Simulation summary

Within MS-PBEl, the (010) surface of Cd2HgTe3 in Imm2 (20.7 Å film) is found to have a CBM depth below vacuum of 4.28 eV.

Within HSE03, a (100) slab of Co2Pt intermetallic in Pnma (10.3 Å slab) (remark: doubtful: the cells may be in different spin or electronic states, so their differences needn't come from the stated change) is found to have a density of states within about 0.2 eV of the Fermi energy of 0.328 states/eV per atom, a spin polarisation of the electronic states near the Fermi level of -13.86 % and a maximum atom-resolved spin moment of 2.371 μ_B.